{"formula": "Al substituting for Cu at the asymmetric 37° grain boundary (-4 -3 5)/(-1 0 1) in θ-CuAl2", "case": "6.94 antisites per square nanometer, most stable of the structures examined", "xc": "PBEsol + Landauer transport", "remark": "the same calculation in r2SCAN missed its lab check on pure metals' clean boundaries; a lower structure may exist; may not be converged", "area-normalized resistance [fΩ m²]": 0.597, "average electron reflection coefficient [%]": 37.6, "areal Landauer conductance [×10¹⁵ S/m²]": 0.6303}